First-principles data

According to r²SCAN with HSE06 band edges, a chlorine substitutional on oxygen (ClO) in Lu$_2$O$_2$(O$_2$) in C2/m, monoclinic (4i site at (0.4, 0, 0.55), in equilibrium with the host's decomposition products) has a formation energy for E$_F$ in the middle of the band gap of 4.23 eV.
According to r²SCAN with HSE06 band edges, interstitial H in LaCuSe2 in P21/c (in the growth that favours it most) has a formation energy for E$_F$ in the middle of the band gap of 1.54 eV.
At the r²SCAN with HSE06 band edges level, a titanium substitutional on vanadium (Ti$_{\mathrm{V}}$) in β-AgVO$_3$ in Cm, monoclinic (2a position, fractional coordinates 0.42, 0, 0.64, equilibrated with the crystal's decomposition phases) shows a formation energy for E$_F$ in the middle of the band gap of 0.81 eV.
According to r²SCAN with HSE06 band edges, a missing sulfur atom (VS) in Na$_2$Cu$_2$ZrS$_4$ (sodium copper zirconium sulfide) in C2/m, monoclinic (Wyckoff position 4i (0.2, 0, 0.2), at the chemical potential limit that most favours the defect) (remark: further charges may be stable) has a formation energy for E$_F$ in the middle of the band gap of 1.68 eV.
At the r²SCAN with HSE06 band edges level, a terbium substitutional on barium (TbBa) in Ba$_2$TiSi$_2$O$_8$ in P4bm, tetragonal (at the chemical potential limit most favorable to the defect) (remark: further charges may be stable) shows a formation energy for E$_F$ in the middle of the band gap of -0.33 eV.
According to r²SCAN with HSE06 band edges, a nitrogen substitutional on oxygen (NO) in CuNb$_3$O$_8$ (copper niobium oxide) in P2$_1$/c, monoclinic (Wyckoff site 4e at 0.35, 0.6, 0.54, growth conditions giving the lowest defect formation energy) has a formation energy for E$_F$ in the middle of the band gap of 2.74 eV.
According to r²SCAN with HSE06 band edges, a hydrogen interstitial defect (H$_{\mathrm{i}}$) in LaCuS$_2$ (lanthanum copper sulfide) in P2$_1$/c, monoclinic (at the chemical potential limit most favorable to the defect) (remark: further charges may be stable) has a formation energy for E$_F$ in the middle of the band gap of 1.68 eV.
At the r²SCAN+rVV10 with HSE06 band edges level, N on Se's site in Mg4ZnSe5 in R3m (site 3a at 0 0 0.75, in the growth that favours it most) (remark: further charges may be stable) shows a formation energy for E$_F$ in the middle of the band gap of 1.64 eV.
At the r²SCAN with HSE06 band edges level, Mg on Li's site in Li4Ca2MgSi2N6 in C2/m (in the growth that favours it most) (remark: further charges may be stable) shows a formation energy for E$_F$ in the middle of the band gap of 0.40 eV.
At the r²SCAN with HSE06 band edges level, a native oxygen interstitial (O$_{\mathrm{i}}$) in SrY$_2$O$_4$ (strontium yttrium oxide) in Cmcm, orthorhombic (at the chemical potential limit most favorable to the defect) shows a formation energy for E$_F$ in the middle of the band gap of 1.88 eV.
According to r²SCAN+rVV10 with HSE06 band edges, a tantalum substitutional on molybdenum (TaMo) in 2H-MoS$_2$ in P6$_3$/mmc, hexagonal (at the chemical potential limit most favorable to the defect) (remark: The perfect crystal gains by a distortion that a defect or a carrier set off in another calculation, so it is probably unstable at 0 K, and these numbers are for the undistorted form) has a formation energy for E$_F$ in the middle of the band gap of -0.38 eV.
At the r²SCAN+rVV10 with HSE06 band edges level, a tin substitutional on indium (SnIn) in InGa$_2$Sb$_3$ (indium gallium antimonide) in Cc, monoclinic (at the chemical potential limit most favorable to the defect) shows a formation energy for E$_F$ in the middle of the band gap of 0.25 eV.
According to r²SCAN with HSE06 band edges, a nitrogen substitutional on germanium (NGe) in Rb$_3$AuGe$_4$ (rubidium gold germanide) in Pmmn, orthorhombic (Wyckoff position 4f (0.55, 0.25, 0.56), growth conditions most favorable for the defect) has a formation energy for E$_F$ in the middle of the band gap of 2.24 eV.
At the r²SCAN+rVV10 with HSE06 band edges level, a nitrogen substitutional on sulfur (NS) in ordered Bi$_2$Se$_{1.5}$S$_{1.5}$ in Pmc2$_1$, orthorhombic (at (0, 0.31, 0.87) on Wyckoff site 2a, growth optimized to form this defect) (remark: further charges may be stable) shows a formation energy for E$_F$ in the middle of the band gap of 2.83 eV.
According to r²SCAN with HSE06 band edges, antisite gallium on the tin sublattice (GaSn) in langasite-type La$_3$Ga$_5$SnO$_{14}$ (at the chemical potential limit most favorable to the defect) (remark: By its imaginary polar vibration the perfect crystal would distort at 0 K, and these numbers are for the undistorted form) has a formation energy for E$_F$ in the middle of the band gap of 0.24 eV.
According to r²SCAN+rVV10 with HSE06 band edges, a missing bismuth atom (VBi) in alpha-Mg$_3$Bi$_2$ in P$\bar{3}$m1, trigonal (at the chemical potential limit most favorable to the defect) (remark: further charges may be stable) has a formation energy for E$_F$ in the middle of the band gap of 1.32 eV.
According to r²SCAN with HSE06 band edges, a boron substitutional on germanium (BGe) in low-temperature Ru$_2$Ge$_3$ (8d site (0.17, 0.07, 0.59), growth conditions most favorable to the defect) has a formation energy for E$_F$ in the middle of the band gap of 1.22 eV.
According to r²SCAN with HSE06 band edges, a zinc substitutional on magnesium (ZnMg) in niningerite (MgS) (at the chemical potential limit most favorable to the defect) has a formation energy for E$_F$ in the middle of the band gap of 0.75 eV.
At the r²SCAN with HSE06 band edges level, a missing selenium atom (VSe) in kesterite Cu$_2$BeSnSe$_4$ (at the chemical potential limit most favorable to the defect) (remark: further charges may be stable) shows a formation energy for E$_F$ in the middle of the band gap of 1.28 eV.
According to r²SCAN with HSE06 band edges, a missing strontium atom (VSr) in SrNb$_2$O$_4$ (strontium niobium oxide) in Pbcm, orthorhombic (at the chemical potential limit most favorable to the defect) (remark: further charges may be stable) has a formation energy for E$_F$ in the middle of the band gap of -0.72 eV.
According to r²SCAN with HSE06 band edges, a fluorine substitutional on oxygen (FO) in SrCa$_2$O$_3$ (strontium calcium oxide) in P$\bar{3}$m1, trigonal (1b position, fractional coordinates 0, 0, 0.5, optimal growth conditions for forming the defect) has a formation energy for E$_F$ in the middle of the band gap of -0.92 eV.
At the r²SCAN with HSE06 band edges level, antisite lanthanum on the indium sublattice (LaIn) in LaInS$_3$ (lanthanum indium sulfide) in Pnma, orthorhombic (at the chemical potential limit most favorable to the defect) shows a formation energy for E$_F$ in the middle of the band gap of 1.01 eV.
According to r²SCAN+rVV10 with HSE06 band edges, N on Te's site in MgGeTe2 in R-3m (in the growth that favours it most) has a formation energy for E$_F$ in the middle of the band gap of 1.93 eV.
According to r²SCAN with HSE06 band edges, a missing barium atom (VBa) in BaZnPF in P4/nmm, tetragonal (at the chemical potential limit most favorable to the defect) has a formation energy for E$_F$ in the middle of the band gap of 2.31 eV.
According to r²SCAN with HSE06 band edges, a lithium substitutional on strontium (LiSr) in Sr$_6$ZrO$_8$ (strontium zirconium oxide) in Fm$\bar{3}$m, cubic (at the chemical potential limit most favorable to the defect) has a formation energy for E$_F$ in the middle of the band gap of 0.23 eV.
According to r²SCAN+rVV10 with HSE06 band edges, interstitial H in AgScP2Se6 in P-31c (in the growth that favours it most) has a formation energy for E$_F$ in the middle of the band gap of 1.41 eV.
At the r²SCAN with HSE06 band edges level, antisite palladium on the magnesium sublattice (PdMg) in MgPdPt$_2$O$_6$ (magnesium palladium platinum oxide) in Cmmm, orthorhombic (μ$_i$ fixed by the host's decomposition phases) shows a formation energy for E$_F$ in the middle of the band gap of 1.08 eV.
At the r²SCAN with HSE06 band edges level, a native oxygen interstitial (O$_{\mathrm{i}}$) in Dy$_2$O$_3$ (dysprosium oxide) in P$\bar{3}$m1, trigonal (at the chemical potential limit most favorable to the defect) shows a formation energy for E$_F$ in the middle of the band gap of 0.91 eV.
At the r²SCAN with HSE06 band edges level, a titanium substitutional on tantalum (TiTa) in Ca$_4$Ta$_2$O$_9$ (calcium tantalum oxide) in P2$_1$/c, monoclinic (Wyckoff site 4e at 0.33, 0.51, 0.16, growth conditions giving the lowest defect formation energy) shows a formation energy for E$_F$ in the middle of the band gap of -0.02 eV.
According to r²SCAN+rVV10 with HSE06 band edges, Sr on Ag's site in chalcopyrite AgInSe2 in I-42d (in the growth that favours it most) (remark: further charges may be stable) has a formation energy for E$_F$ in the middle of the band gap of 1.04 eV.
At the r²SCAN with HSE06 band edges level, Ca on Cs's site in Cs2SO4 in Pnma (site 4c at 0.33 0.25 0.91, in the growth that favours it most) (remark: further charges may be stable) shows a formation energy for E$_F$ in the middle of the band gap of 1.14 eV.
At the r²SCAN with HSE06 band edges level, a magnesium substitutional on aluminum (MgAl) in CuAl$_3$P$_2$Se$_2$ in P$\bar{4}$m2, tetragonal (Wyckoff position 2f (0.5, 0.5, 0.26), growth conditions most favorable for the defect) shows a formation energy for E$_F$ in the middle of the band gap of 0.94 eV.